When AgZn₂AlTe₄(110) surface [I-42m, no. 121] is calculated with r2SCAN+rVV10, the surface energy is 0.44 J/m2.
When Pt₂TiO₆(111) surface [P4₂/mnm, no. 136] is calculated with r2SCAN+U (remark: may be polar), the surface energy is 1.80 J/m2.
We ran r²SCAN on W₂Si₃O₁₂(111) surface [Pbcn, no. 60] and found that its surface energy is 1.50 J/m2.
We ran r²SCAN on the (11-1) surface of BaSeF [C2/m] (remark: perhaps lowered by a distortion) and found that its surface energy is 0.28 J/m2.
We ran PBEsol on Ir₄Ga₅P(102) surface [Pna2₁, no. 33] and found that its surface energy is 1.83 J/m2.
We ran r²SCAN on Tl₈Al₆Si₆O₂₄ClF(110) surface [P23, no. 195] (remark: may be polar) and found that its surface energy is 1.01 J/m2.
We ran r²SCAN on Sc₃ZnAl₇Ge(001) surface [Pmmm, no. 47] and found that its surface energy is 1.29 J/m2.
We ran r²SCAN on CaZn₁₀In(110) surface [I4₁/amd, no. 141] and found that its surface energy is 0.83 J/m2.
When Sc₂Zr₃N₆(131) surface [C2/m, no. 12] is calculated with r²SCAN, the surface energy is 1.29 J/m2.
We ran r²SCAN on Mg₃₁ZnO₃₂(001) surface [P4/mmm, no. 123] and found that its surface energy is 1.09 J/m2.
We ran PBEsol on C40 VSi₂(0001) surface and found that its surface energy is 2.41 J/m2.
We ran r²SCAN on LiGaAl₃P₃S₂(010) surface [Cmc2₁, no. 36] and found that its surface energy is 0.25 J/m2.